First-principles data

Zr$_5$S$_2$ [#15] was studied in DFT (r2SCAN), where its V/N equals 19.6 Å^3/atom.
FeIrBr$_6$ [#163] was studied in r²SCAN+rVV10, where its V/N equals 26.5 Å^3/atom.